First-principles data

compound	case	functional	remark	solute-induced increase in specific grain boundary resistance [fΩ m²]	specific resistance (resistance × area) [fΩ m²]	average electron reflection coefficient [%]	Landauer conductance per unit area [×10¹⁵ S/m²]
Al at the Σ5 (310)[001] symmetric tilt boundary in body-centred cubic W	substitutional (W replaced), solute loading 1.26 atoms per nm²	PBEsol + spin-orbit coupling + Landauer transport	the same calculation in r2SCAN missed its lab check on pure metals' clean boundaries; may not be converged	0.2	1.44	53.7	0.3732
Ru-doped Σ13 (510)[001] symmetric tilt GB in fcc Cu	substitutional (Cu replaced), solute loading 3.07 atoms per nm²	PBEsol + Landauer transport	the same calculation in r2SCAN missed its lab check on pure metals' clean boundaries; what a magnetic solute adds depends strongly on the functional; the functionals differ on the solute's moment; may not be converged; its magnetic state is unsure	0.325	0.436	33.1	0.7580
Mn at the Σ13(510)[001] symmetric tilt GB in bcc Mo	substitutional (Mo replaced), solute loading 3.95 atoms per nm²	r2SCAN + Landauer transport	this method missed its lab check on pure metals' clean boundaries; the functionals differ widely on the added resistance; what a magnetic solute adds depends strongly on the functional; the functionals differ on the solute's moment; may not be converged	0.13	0.718	47.0	0.6547
Ag at the Σ5 (001) twist grain boundary in fcc Ir	substituting for Ir, 1.35 solute atoms per nm²	r2SCAN + Landauer transport	this method missed its lab check on pure metals' clean boundaries; may not be converged	0.075	0.679	57.9	0.8533